CdS3Zn2 (space group R3m, No. 160), (11-20) surface plane, 3.9 Å film
functional: PBEsol
electron affinity: 3.50 eV

ZnSnPSb (space group Cc), (010) surface, 8.4 Å film
functional: HISS
electron affinity: 4.27 eV

shcherbinaite (O5V2), (100) surface plane, 3.5 Å film
functional: r2SCAN
electron affinity: 5.21 eV
experimental value: O5V2 (Pmmn): electron affinity 6.46 eV

Al2BGaP4 (space group P3m1, No. 156), (11-20) surface plane, 7.4 Å film
functional: HSE03
electron affinity: 3.76 eV

SeSi2, V_Si^0 (next to 4 Si) in a sheet, 24-atom cell
functional: optPBE-vdW
remark: doubtful
electron affinity: 4.72 eV

GeS4Se4Sn3, V_Se^0 (site 1 of 4) in a sheet, 36-atom cell
functional: r2SCAN
electron affinity: 5.15 eV

MgPb4Se5 (space group C2/m, No. 12), (010) surface plane, 8.4 Å film
functional: r2SCAN
electron affinity: 3.34 eV

Al4AsGaSb4 (space group R3m, No. 160), (11-20) surface plane, 4.3 Å film
functional: HSE06
electron affinity: 3.52 eV

Zn4SSe2Te (space group R3m), (11-20) surface, 8.0 Å film
functional: PBEsol
electron affinity: 3.68 eV

BSi2As (space group I-42d), (110) surface, 3.6 Å film
functional: TASK
electron affinity: 4.28 eV

GeTe (space group R-3m, No. 166), sheet, 3 layers
functional: rVV10
electron affinity: 4.35 eV
experimental value: GeTe (R3m): electron affinity 4.2 eV (2e+20 carriers per cm³, from Al-Al2O3-GeTe junction, tunnelling)

Cl6Mg2Mn, V_Cl^0 (next to 1 Mg and 2 Mn) in a sheet, 27-atom cell
functional: PBEsol
electron affinity: 4.09 eV